Formula  Case  Functional  Ge-C distance (bond that the reaction forms) [Å]  Ge-C Mayer bond order (bond that the reaction forms)
transition state of the gas-phase ligand exchange Ru(CH3)Cp(CO)2 + GeH4 → RuHCp(CO)2 + GeH3CH3  step 2 of 2 on the singlet surface  ωB97X-D3(BJ)  2.29  0.48